DFT results

At the r2SCAN+rVV10 level, C1 O5 Pb3 in Pnma, No. 62 shows an E(VB) − E(VB−1) of 0.00 eV.
At the r²SCAN level, Ce2CdN2Se2 in P42/nmc shows an E(VB) − E(VB−1) of 0.00 eV.
According to r2SCAN+rVV10, C6H5CuN4O2S in P21/c has an E(VB) − E(VB−1) of 0.00 eV.
At the r2SCAN+rVV10 level, Cs2 Mg1 Te2 in Ibam, No. 72 shows an E(VB) − E(VB−1) of 0.14 eV.